## Ir2P in contact with β-Ga2O3(100)
r2SCAN results
interfacial energy γ: 1.56 J m⁻²

## Ru2B3 in contact with α-Ga2O3(0001)
r2SCAN results
interfacial energy γ: -0.55 J m⁻²

## Mo3Si in contact with Si(100), with W segregated at the interface
r2SCAN results
interfacial energy γ: 1.52 J m⁻²

## Pt3In on CdSe(0001)
r2SCAN results
interfacial energy γ: 0.86 J m⁻²

## Y2Au on AlN(10-10)
r2SCAN results
interfacial energy γ: 0.59 J m⁻²

## Zr2Ga in contact with GaN(10-10)
r2SCAN results
interfacial energy γ: -0.31 J m⁻²

## IrGa in contact with α-Ga2O3(11-20)
r2SCAN results
interfacial energy γ: 1.17 J m⁻²

## Pd on CdS(000-1)
r2SCAN results
interfacial energy γ: 0.55 J m⁻²

## YPt2 in contact with Si(111)
r2SCAN results
interfacial energy γ: -0.77 J m⁻²

## Ti2Ga on Ge(111)
r2SCAN results
interfacial energy γ: 0.33 J m⁻²

## V2AlC on GaN(0001)
r2SCAN results
interfacial energy γ: 0.98 J m⁻²

## C49-TiSi2 in contact with In2AsP(001)
r2SCAN results
interfacial energy γ: 0.48 J m⁻²

## Nb2AlC in contact with ZnO(000-1)
r2SCAN results
interfacial energy γ: -4.09 J m⁻²

## PtSn in contact with 6H-SiC(0001)
r2SCAN results
interfacial energy γ: 1.34 J m⁻²

## BaSi6 in contact with InP(100)
r2SCAN results
interfacial energy γ: -0.64 J m⁻²

## ScP on ZnO(0001)
r2SCAN results
interfacial energy γ: -2.49 J m⁻²

## NiSi in contact with Si(100), with In segregated at the interface
r2SCAN results
interfacial energy γ: 1.38 J m⁻²

## IrSi in contact with InAs(100)
r2SCAN results
interfacial energy γ: 1.01 J m⁻²

## LaH2 on InP(110)
r2SCAN results
interfacial energy γ: -0.77 J m⁻²

## Pd2Si in contact with CdSe(10-10)
r2SCAN results
interfacial energy γ: 1.00 J m⁻²

## Y on Ge(001)
r2SCAN results
interfacial energy γ: -3.29 J m⁻²

## ZrNi in contact with diamond(111)
r2SCAN results
interfacial energy γ: 2.88 J m⁻²

## WIr in contact with diamond(100)
r2SCAN results
interfacial energy γ: 3.67 J m⁻²

## TiP in contact with AlGaN2(000-1)
r2SCAN results
interfacial energy γ: 0.16 J m⁻²

## W on GaAs(001)
r2SCAN results
interfacial energy γ: 2.08 J m⁻²

## VPd3 on GaN(0001)
r2SCAN results
interfacial energy γ: 1.45 J m⁻²

## NiB on Si(001)
r2SCAN results
interfacial energy γ: 0.40 J m⁻²

## Er3Si5 in contact with Si(111), with Pt segregated at the interface
r2SCAN results
interfacial energy γ: -0.39 J m⁻²

## TaB2 on AlGaN2(10-10)
r2SCAN results
interfacial energy γ: 1.51 J m⁻²

## Pb in contact with Ge(111)
r2SCAN results
interfacial energy γ: 0.45 J m⁻²

## Zr2Si on ZnS(110)
r2SCAN results
interfacial energy γ: 0.20 J m⁻²

## NbCrN in contact with β-Ga2O3(100)
r2SCAN results
interfacial energy γ: -1.16 J m⁻²